First-principles data

Calculations on Pd3GeAs (Pmc21) with r2SCAN meta-GGA yield a wavelength of the reflectance dip of 450 nm and a dip reflectance of 52 %. With r2SCAN meta-GGA, we obtain for Ca$_{2}$LaNi$_{6}$Zn$_{9}$ (P6/mmm, no. 191) a wavelength of the reflectance dip of 440 nm and a dip reflectance of 47 %.